r2SCAN + transition-state theory with a kT/h prefactor run on an O vacancy near the interface of SiO2 on Si(001) (model 3), 2.0 Å into the amorphous SiO2 from interface 1, total charge +1, reaction: among the atoms of Si-H-Si, a step that breaks Si-H and forms Si-Si and O-H (remark: one path at one site in one model; a more direct path may be much lower; the products have a lower arrangement; not checked against measurements) finished: log10 of the zero-point-corrected reverse rate per second (at 125 °C) = -6.0, log10 of the zero-point-corrected reverse rate per second (at 400 °C) = 2.0
HSE06 + transition-state theory with a kT/h prefactor run on N vacancy near the SiO2/GaN interface, polar faces of GaN, 3.9 Å into the GaN from interface 1, the Ga face, (0001), of GaN against SiO2, total charge +1, reaction: the N vacancy + H2 → 2 H on its cations (remark: one path at one site in one model; the H2 is bound to the site; the products have a lower arrangement; not checked against measurements) finished: log10 of the zero-point-corrected reverse rate per second (at 125 °C) = -11.3, log10 of the zero-point-corrected reverse rate per second (at 400 °C) = -1.2